Computed values

anti-CdI2-type disilver fluoride / RPBE / DOS near E_F (about ±0.2 eV) 0.119 states/eV per atom
SrAl4 in I4/mmm, lattice parameters set to SrGa4 values / r2SCAN / DOS near E_F (about ±0.2 eV) 0.243 states/eV per atom
C15 Laves phase BaRh2 / PBE / DOS near E_F (about ±0.2 eV) 1.335 states/eV per atom
AuAg2Sb in P-3m1 / r2SCAN / DOS near E_F (about ±0.2 eV) 0.313 states/eV per atom / average Fermi velocity 10.26 10⁵ m/s